Simulation summary

Crystal	Symmetry	Functional	Lowest optical phonon at the zone centre (negative if imaginary) [cm⁻¹]
Hg₄SSeTe₂	#6	Stillinger-Weber (force field)	38.13